At the DFT-PBEsol level, vacancy-compensated P42/nmc ZrO2 with 12.5 cation% Y and 3.12% of the O sites empty (dopants filling adjacent cation layers in sequence, layer normal along c of the polar phase) (stress-free, Zr28Y4O62 cell) (remark: not checked against measurements) shows a computed band gap (counting any defect levels) of 3.94 eV.
At the transition-state theory on optB88-vdW//r2SCAN+rVV10 level, the reaction O-H* + MoO2Cl2 → O-MoO2Cl* + HCl at a full inhibitor layer of CF3COOH (bound by CF3COOH + OH* → C2O2F3* + H2O; 3.4 per nm²), less one molecule per cell, on a-SiO2 with a surface OH coverage of 4.1 per nm² (1.45 nm² cell, gas at 10 Pa) (remark: not checked against measurements; one patch of a glass that a learned potential made; the slab has a lower form; with estimated vibrations) shows a log10 of the net rate per site in s⁻¹, ignoring competing reactions (250 °C) of -3.7, a log10 of the net rate per site in s⁻¹, ignoring competing reactions (400 °C) of -3.1 and a log10 of the net rate per site in s⁻¹, ignoring competing reactions (550 °C) of -2.7.
At the r2SCAN+rVV10 level, the reaction O-H* + Hf(MeCp)2Me2 → O-Hf(MeCp)2Me* + CH4 (Hf(MeCp)2Me2 = dimethylbis(methylcyclopentadienyl)hafnium) on a-HfO2 with a surface OH coverage of 6.7 per nm² (1.19 nm² cell) (remark: this method missed its lab check on barriers; a higher saddle may lie on the way; an approximate top, which may be no true saddle; one patch of a glass that a learned potential made) shows a transition-state energy (relative to the separated reactants) of -0.52 eV.
According to DFT-r2SCAN, a free-standing 0.7 nm thick (110) film of cubic elemental tantalum [Im-3m, #229] (3 atomic layers, with 6.5 N atoms/nm² adsorbed in an ordered layer on the top face) has a density of states at the Fermi level (per atom of the conductor) of 1.14 states/(eV atom).
At the rev-vdW-DF2 on r2SCAN+rVV10 geometries level, single V atom on freestanding graphene with a divacancy reconstructed into three pentagons and three heptagons (remark: not checked against measurements; assumes that the spin changes freely) shows a barrier to pass through the sheet from where it lands of 2.65 eV.
At the DFT-HSE06 level, an Al atom (bonded to 5 O at 1.72 to 2.01 Å; 4.8 Å into the amorphous Al2SiO5 from the interface at the Ga face (0001) of GaN) in a stack of Al2SiO5 on GaN(0001) (remark: one small model of the interface) shows an intrinsic-atomic-orbital (IAO) charge of Al (ground state) of 1.37 e.
At the DFT-r2SCAN level, Cl at the Mo(110)/TiN(111) coincidence interface with Ti-terminated TiN (substituting on the most open Mo site, one solute atom per 0.98 nm², matched at 14:13 surface cells, rotated by 0.8°, TiN strained by 0.2% and -2.7%) (remark: not checked against measurements; an idealized interface, with no sites tried inside the TiN) shows a segregation energy from a substitutional site in bulk Mo (negative if bound) of -1.62 eV.
At the r2SCAN on HSE06 geometries level, interstitial N in β-Ga2O3 [C2/m] (charge +1, spin 1, about Cs symmetry, nucleus: O with 3 Ga at 1.84 to 1.94 Å, 3.4 Å from the atom with the most spin, mean of 2 alike) shows a quadrupole coupling eQVzz/h of ¹⁷O of 5.57 MHz and a net spin on the atom (in its Voronoi cell) of 0.019 electrons.